Simulation summary

r2SCAN + dilute-defect thermodynamics with r2SCAN vibrations predicts that the Si_i defect in WSi2 (space group I4/mmm) (most favourable hollow-site position identified, excluding dumbbell configurations) (remark: not checked against measurements; may not be converged with the cell's size) has a log10 of the equilibrium defect concentration per lattice site at 400 °C in the stoichiometric crystal of -41.3, a log10 ceq (per lattice site) at 400 °C, Si-rich by 0.2 at.% of -35.2 and a log10 ceq (per lattice site) at 400 °C, W-rich by 0.2 at.% of -52.0.
PBEsol + dilute-defect thermodynamics with r2SCAN vibrations predicts that the Ta_i defect in Al3Ta (space group I4/mmm) (D0_22-ordered tetragonal phase, Ta interstitial sharing an Al site with the Al atom, Ta-Al axis ≈ ⟨001⟩) (remark: not checked against measurements) has a log10 of the equilibrium defect concentration per lattice site at 400 °C in the stoichiometric crystal of -47.9, a log10 ceq (per lattice site) at 400 °C, Al-rich by 0.2 at.% of -54.5 and a log10 ceq (per lattice site) at 400 °C, Ta-rich by 0.2 at.% of -43.0.